Q: What does TM give for Fe5Pt6Ni (Cmmm)?
A: The density of states within about 0.4 eV of the Fermi energy is 0.762 states/eV per atom, the spin polarization near the Fermi level is -51.34 % and the maximum local spin moment is 3.171 μB.

Q: What does HSEsol give for La₂BiTe (lanthanum bismuth telluride) (Fddd)?
A: The density of states within about 0.4 eV of the Fermi energy is 0.409 states/eV per atom.

Q: What does DFT-PBEsol give for Sn₂Cu₅S₇ (tin copper sulfide) (C2) (under biaxial strain of +2.4% in the (100) plane)?
A: The density of states within about 0.4 eV of the Fermi energy is 0.371 states/eV per atom, the energy difference ΔE with respect to the unstrained lattice is 5.976 meV atom⁻¹ and the average in-plane stress (σ_xx + σ_yy)/2 (tensile > 0) is 2.138 GPa.

Q: What does DFT-r2SCAN give for As2 Ba3 Cr2 O5 Sc2 (I4/mmm)?
A: The density of states within about 0.4 eV of the Fermi energy is 0.265 states/eV per atom and the maximum local spin moment is 3.449 μB.

Task: estimate the DFT-HSE06 result for CrPt9Cu2 (P4/mmm).
Answer: density of states within about 0.4 eV of the Fermi energy 0.602 states/eV per atom, spin polarization near the Fermi level 5.61 % and maximum local spin moment 3.183 μB

Q: What does DFT-HSE06 give for Ti₃Rh₆SnPb₂ intermetallic (Immm)?
A: The density of states within about 0.4 eV of the Fermi energy is 0.271 states/eV per atom.

Q: What does DFT-r2SCAN give for Nb₁₁Cr intermetallic (Cmmm)?
A: The density of states within about 0.4 eV of the Fermi energy is 1.309 states/eV per atom, the Hill-averaged shear modulus G_H is 19.93 GPa, the Young's modulus (Voigt–Reuss–Hill average) is 57.63 GPa, the Poisson's ratio from the Hill-averaged bulk and shear moduli is 0.446, the isotropic aggregate V_P is 4.906 km/s and the S-wave velocity of the polycrystalline material is 1.530 km/s.

Task: estimate the v2-sregTM result for SrLa₃Mg₄ intermetallic (Cmmm).
Answer: density of states within about 0.4 eV of the Fermi energy 1.057 states/eV per atom